Calculated properties

[PBEsol] B3NP2 [Imm2], (100) face, 9.0 Å film: ionization energy = 5.66 eV
[PBEsol] AlBN2 [Pmc2_1], (010) face, 10.0 Å film: mean nearest-neighbor separation = 1.656 Å, film thickness t from the outermost nuclear positions = 8.153 Å, shortest interatomic contact = 1.560 Å
[LDA] bcc Fe [Im-3m], (001) surface, 9.9 Å film: net magnetic moment μ = 2.50 Bohr magnetons per atom
[PW91] CGeSi2 [R3m], (11-20) face, 3.6 Å film: ionization energy = 4.88 eV
[r2SCAN] B2 RuAl [Pm-3m], neutral Ru vacancy, 32-atom cell, Al-rich: E_form = 0.25 eV
[PBE+D3(BJ)] NbS3SeW [Cm]: mean layer spacing = 6.084 Å
[PBE] Fe4Co [R-3m], (0001) surface, 12.3 Å film (remark: doubtful): density of states within about 0.2 eV of the Fermi energy = 0.848 states/eV per atom, spin polarization around the Fermi energy = -43.19 %
[PBE] scandium aluminum antimonide (ScAlSb2) [R3m], neutral Al_Sb (next to 3 Al and 1 Sc), 28-atom cell: mean radial shift ⟨Δr⟩ of the defect's first neighbours (negative if inward) = -0.152 Å, largest displacement of a host atom = 0.549 Å
[PBEsol] L11 NiCu [R-3m], neutral Cu vacancy, 32-atom cell: mean radial shift ⟨Δr⟩ of the defect's first neighbours (negative if inward) = -0.034 Å, largest displacement of a host atom = 0.046 Å
[MACE-MPA-0 (machine-learned potential)] Se3SiZn [R3c], (11-20) face, 9.7 Å film (remark: doubtful: the cells may differ in a second way, such as a distortion that only some of them made, so their differences needn't come from the stated change): E_surf = -0.64 J/m²
[LDA] hexagonal indium mononitride, (10-10) face, 6.1 Å film: electron affinity χ = 4.82 eV; vs expt.: InN (P63mc): electron affinity = 5.8 eV (approximate value)
[r2SCAN] ReSTe [F-43m], (001) face, 5.1 Å film: computed band-gap energy = 0.00 eV